Compound & Space group & System & Method & Remark & Result \\
\hline
baddeleyite-type hafnium oxide & - & Ti_{i}, net spin 0 μB at charge +2 and 1 μB at charge +1 & HISS & the spin is unsure; a lower electronic state was found; the host also self-traps holes; such values missed their lab check & vertical emission energy for radiative capture of a hole by the defect in charge state +1 3.93 eV; E_opt (vertical), hole photoionization to the valence band from charge +2 5.71 eV \\
beta-silicon nitride & - & Sb_{Si}, net spin 0 μB at charge +1 and 1 μB at charge 0 & HSE06 & one charge is never the lowest (negative U); such energies were too low in their lab check & vertical photoluminescence energy for electron capture at charge +1 1.17 eV; vertical optical ionization energy, electron to the conduction band, initial charge state 0 3.66 eV; vertical emission energy for radiative capture of a hole by the defect in charge state 0 2.11 eV; E_opt (vertical), hole photoionization to the valence band from charge +1 4.60 eV \\
3C-silicon carbide & F-43m & v_{Si}, net spin 2 μB at charge 0 and 3 μB at charge -1, in a metastable form at charge 0 & DD-r2SCAN & may be a broken-symmetry spin state; such values missed their lab check & vertical photoluminescence energy for electron capture at charge 0 0.84 eV; vertical optical ionization energy, electron to the conduction band, initial charge state -1 1.30 eV; vertical emission energy for radiative capture of a hole by the defect in charge state -1 1.30 eV; E_opt (vertical), hole photoionization to the valence band from charge 0 1.77 eV \\